{"formula": "rutile cell of 8 TiO2 formula units with substitution of 1 Al for Ti and 1 F for O", "case": "lowest-energy config. found, (001) film, ε_biaxial = -2%, SG Cm, ideal rutile axes a ≤ b", "xc": "PBEsol", "remark": "the same calculation in PBEsol on the r2SCAN+rVV10 structure missed its lab check", "ε∞ along a": 6.45, "ε^∞_bb": 6.45, "high-frequency dielectric constant along c": 7.36}
{"formula": "anatase TiO2 with 1 Er for Ti and 1 Ta for Ti in 8 formula units", "case": "lowest arrangement found, stress-free, space group P1, the ideal anatase cell's axes a ≤ b", "xc": "PBEsol", "remark": "the same calculation in PBEsol on the r2SCAN+rVV10 structure missed its lab check", "ε∞ along a": 6.15, "ε^∞_bb": 5.97, "high-frequency dielectric constant along c": 5.47}
{"formula": "rutile-structured TiO2 with 2 aluminum substituted for titanium and 1 missing oxygen atom per 8 formula units", "case": "lowest-energy config. found, (001) film, ε_biaxial = +2%, SG Cm, ideal rutile axes a ≤ b", "xc": "PBEsol on r²SCAN+rVV10 geometries", "remark": "this method missed its lab check", "ε∞ along a": 5.38, "ε^∞_bb": 5.38, "high-frequency dielectric constant along c": 6.45}
{"formula": "rutile-type TiO2–HfO2 superlattice with (110) interfaces", "case": "3/1 cation-layer repeat, stress σ = 0, SG Pm, ideal rutile axes, a ≤ b", "xc": "PBEsol on r²SCAN+rVV10 geometries", "remark": "this method missed its lab check; the rutile cell can't hold a distortion that may lower it", "ε∞ along a": 6.07, "ε^∞_bb": 6.07, "high-frequency dielectric constant along c": 7.38}
{"formula": "Be-substituted rocksalt MgO (4 Be_Mg per 16-f.u. cell)", "case": "lowest arrangement found, stress-free, space group Pmn21, pseudocubic axes a ≤ b ≤ c", "xc": "PBEsol on r²SCAN+rVV10 geometries", "remark": "this method missed its lab check", "ε∞ along a": 3.12, "ε^∞_bb": 3.12, "high-frequency dielectric constant along c": 3.13}
{"formula": "rutile TiO2 with 2 Al for Ti and 1 O vacancy in 16 formula units", "case": "lowest arrangement found, (110) film at -2% biaxial strain, space group Fmm2, the ideal rutile cell's axes a ≤ b", "xc": "PBEsol on r²SCAN+rVV10 geometries", "remark": "this method missed its lab check; the rutile cell can't hold a distortion that may lower it; for one orientation of the dopants", "ε∞ along a": 6.01, "ε^∞_bb": 6.01, "high-frequency dielectric constant along c": 7.40}
{"formula": "perovskite SrTiO3 with 1 Ti replaced by Zr in a supercell of 4 formula units", "case": "film orientation: (001), biaxial strain: -3%, SG: P4, axes: pseudocubic, a ≤ b", "xc": "LDA", "remark": "the same calculation in PBEsol on the r2SCAN+rVV10 structure missed its lab check; for one orientation of the dopants", "ε∞ along a": 5.77, "ε^∞_bb": 5.77, "high-frequency dielectric constant along c": 5.42}
{"formula": "Ruddlesden-Popper Sr4Ti3O10 with 1 Al for Ti and 1 Nb for Ti in 2 formula units", "case": "lowest arrangement found, stress-free, space group C2/m, the ideal Ruddlesden-Popper cell's axes a ≤ b", "xc": "LDA", "remark": "the same calculation in PBEsol on the r2SCAN+rVV10 structure missed its lab check; its symmetry isn't settled", "ε∞ along a": 5.30, "ε^∞_bb": 5.30, "high-frequency dielectric constant along c": 5.07}
{"formula": "perovskite SrTiO3", "case": "(110) film clamped to the lattice of SrIrO3, space group Cc, pseudocubic axes a ≤ b", "xc": "PBEsol", "remark": "the same calculation in PBEsol on the r2SCAN+rVV10 structure missed its lab check", "ε∞ along a": 6.12, "ε^∞_bb": 6.11, "high-frequency dielectric constant along c": 5.88}
{"formula": "perovskite CaTiO3 with 5 Ti replaced by Sn in a supercell of 8 formula units", "case": "one special quasirandom structure, stress-free, space group P1, pseudo-cubic axes ordered a ≤ b ≤ c", "xc": "PBEsol on r²SCAN+rVV10 geometries", "remark": "this method missed its lab check", "ε∞ along a": 4.79, "ε^∞_bb": 4.82, "high-frequency dielectric constant along c": 4.79}
{"formula": "anatase-type SnO2", "case": "I41/amd, cell relaxed at zero pressure, axes as in ideal anatase with a ≤ b", "xc": "PBEsol", "remark": "the same calculation in PBEsol on the r2SCAN+rVV10 structure missed its lab check", "ε∞ along a": 4.21, "ε^∞_bb": 4.21, "high-frequency dielectric constant along c": 4.29}
{"formula": "Sr2TiO4 (Ruddlesden-Popper)", "case": "pseudomorphic (001) layer, in-plane strain εxx = εyy = 0%, I4/mmm, indexed on the ideal RP cell with b ≥ a", "xc": "PBEsol on r²SCAN+rVV10 geometries", "remark": "this method missed its lab check", "ε∞ along a": 5.14, "ε^∞_bb": 5.14, "high-frequency dielectric constant along c": 4.82}
{"formula": "anatase TiO2 supercell of 12 formula units with 2 Ti replaced by Lu and 1 O vacancy", "case": "most favorable arrangement found, P1 symmetry, no external stress, a ≤ b in the ideal anatase frame", "xc": "LDA", "remark": "the same calculation in PBEsol on the r2SCAN+rVV10 structure missed its lab check", "ε∞ along a": 5.92, "ε^∞_bb": 5.44, "high-frequency dielectric constant along c": 5.41}
{"formula": "perovskite SrTiO3 with 1 Sr replaced by Ba in a supercell of 4 formula units", "case": "(111) film clamped to the lattice of SrRuO3, space group Pm, pseudocubic axes a ≤ b ≤ c", "xc": "PBEsol", "remark": "the same calculation in PBEsol on the r2SCAN+rVV10 structure missed its lab check; for one orientation of the dopants", "ε∞ along a": 6.22, "ε^∞_bb": 6.16, "high-frequency dielectric constant along c": 6.16}
{"formula": "perovskite-type SrSnO3", "case": "(001) epilayer with -3% biaxial strain, sp. gr. I4/mcm, pseudocubic a ≤ b", "xc": "PBEsol on r²SCAN+rVV10 geometries", "remark": "this method missed its lab check", "ε∞ along a": 4.30, "ε^∞_bb": 4.30, "high-frequency dielectric constant along c": 4.44}
{"formula": "perovskite-phase BaTiO3 with 1 scandium and 1 tantalum co-substituted for titanium in every 8 formula units", "case": "stress-free monoclinic Cm phase, most stable ordering found, pseudocubic frame with a ≤ b ≤ c", "xc": "PBEsol", "remark": "the same calculation in PBEsol on the r2SCAN+rVV10 structure missed its lab check", "ε∞ along a": 5.76, "ε^∞_bb": 5.76, "high-frequency dielectric constant along c": 5.51}
{"formula": "rutile-structured TiO2 with 2 aluminum substituted for titanium and 1 missing oxygen atom per 8 formula units", "case": "(110) film held at 50% of the full epitaxial strain for an IrO2 substrate, most favorable configuration found, Cm (No. 8), ideal rutile coordinate system with a ≤ b", "xc": "PBEsol", "remark": "the same calculation in PBEsol on the r2SCAN+rVV10 structure missed its lab check", "ε∞ along a": 5.61, "ε^∞_bb": 5.61, "high-frequency dielectric constant along c": 6.38}
{"formula": "a (101) superlattice of rutile TiO2 and SiO2", "case": "1 and 3 cation planes in turn, stress-free, space group P21, the ideal rutile cell's axes", "xc": "PBEsol", "remark": "the same calculation in PBEsol on the r2SCAN+rVV10 structure missed its lab check", "ε∞ along a": 4.57, "ε^∞_bb": 4.57, "high-frequency dielectric constant along c": 4.78}
{"formula": "anatase TiO2 with 1 Al for Ti and 1 interstitial H in 8 formula units", "case": "lowest arrangement found, stress-free, space group P1, the ideal anatase cell's axes a ≤ b", "xc": "PBEsol", "remark": "the same calculation in PBEsol on the r2SCAN+rVV10 structure missed its lab check", "ε∞ along a": 6.35, "ε^∞_bb": 6.19, "high-frequency dielectric constant along c": 5.67}
{"formula": "perovskite SrTiO3 with 4 Ca for Sr in 8 formula units", "case": "one quasi-random cell, (110) film at 0% biaxial strain, space group Pm, pseudocubic axes a ≤ b", "xc": "PBEsol", "remark": "the same calculation in PBEsol on the r2SCAN+rVV10 structure missed its lab check; for one orientation of the dopants", "ε∞ along a": 6.06, "ε^∞_bb": 5.54, "high-frequency dielectric constant along c": 6.06}
{"formula": "Zr-alloyed anatase TiO2 with 3 Zr on the Ti sublattice per 8 formula units", "case": "single stress-free SQS cell, P2, axes as in undistorted anatase, a ≤ b", "xc": "PBEsol", "remark": "the same calculation in PBEsol on the r2SCAN+rVV10 structure missed its lab check", "ε∞ along a": 5.88, "ε^∞_bb": 5.88, "high-frequency dielectric constant along c": 5.39}
{"formula": "rutile TiO2 with 1 Ti replaced by Hf in a supercell of 8 formula units", "case": "(110) layer lattice-matched to MoO2 by in-plane strain, Cm symmetry, axes labeled as in ideal rutile with a no longer than b", "xc": "PBEsol on r²SCAN+rVV10 geometries", "remark": "this method missed its lab check; for one orientation of the dopants", "ε∞ along a": 6.14, "ε^∞_bb": 6.14, "high-frequency dielectric constant along c": 7.65}
{"formula": "perovskite SrTiO3 with 3 Sr replaced by Ba in a supercell of 4 formula units", "case": "lowest arrangement found, (001) film at +3% biaxial strain, space group Pmm2, pseudocubic axes a ≤ b", "xc": "LDA", "remark": "the same calculation in PBEsol on the r2SCAN+rVV10 structure missed its lab check; for one orientation of the dopants", "ε∞ along a": 5.56, "ε^∞_bb": 5.56, "high-frequency dielectric constant along c": 6.15}
{"formula": "rutile TiO2 with 1 Y for Ti and 1 interstitial H in 8 formula units", "case": "lowest arrangement found, stress-free, space group P1, the ideal rutile cell's axes a ≤ b", "xc": "LDA", "remark": "the same calculation in PBEsol on the r2SCAN+rVV10 structure missed its lab check", "ε∞ along a": 6.38, "ε^∞_bb": 6.44, "high-frequency dielectric constant along c": 7.20}